compound, symmetry, system, functional, computed band gap [eV], experiment
GaAl5Sb6, P-4m2, -, PBEsol, 0.91, -
HfTiSb, I4mm, -, PBEsol, 0.00, -
BaSrCaRuO6, I-4, -, PBEsol+SOC, 0.00, -
In2GeTe, I-42d, -1.6% biaxial strain in the (001) plane, HSE06, 0.45, -
Ca3N2, P-3m1, -2.4% biaxial strain in the (10-10) plane, r2SCAN, 2.20, "unstrained Ca3N2 (α, anti-bixbyite, Ia-3): band gap 1.55 eV"
ordered In0.25Ga0.25Al0.5Sb0.5As0.5, Cm, -, vdW-DF-C09, 0.18, -
In7N2P4As, R3m, -, HISS, 0.00, -
MoHf2, Cmcm, -1% uniaxial strain along [010], PBEsol+DMFT, 0.00, -